DFT results

formula, system, functional, remark, ⁷¹Ga quadrupolar coupling constant C_Q [MHz], η (EFG)
amorphous phase of InGaZnO4 (270 K/ps quench), "Ga atom (bonded to 5 O at 1.88 to 1.99 Å), defect-free, melt-quenched sample 4", DFT-r2SCAN, such values missed their lab check; a learned potential made the glass, 9.4, 0.77